crystal; symmetry; system; functional; remark; principal ¹⁷O hyperfine value (smallest in size) [MHz]; principal ¹⁷O hyperfine value (middle in size) [MHz]; principal ¹⁷O hyperfine value (largest in size) [MHz]; core-polarization part of the isotropic ¹⁷O hyperfine coupling [MHz]
alpha-quartz silica; -; complex of H in an interstitial position and a vacant O site (H(i)–Vac(O)), charge 0, spin 1/2, about C1 symmetry, nucleus: O with 2 Si at 1.61 Å, 2.94 Å from the atom with the most spin; HSE06 hybrid DFT; this charge is never the stable one; -52.2; -52.4; -73.3; 4.52
monoclinic HfO2; P21/c; Co on Hf's site, charge +2, spin 3/2, about C1 symmetry, nucleus: O with 1 Co at 1.84 Å and 2 Hf at 2.11 to 2.15 Å, 1.84 Å from the atom with the most spin; HSE06 hybrid DFT; "a lower, rearranged state exists; the ground state is unsure"; -4.72; 4.88; -9.66; 1.12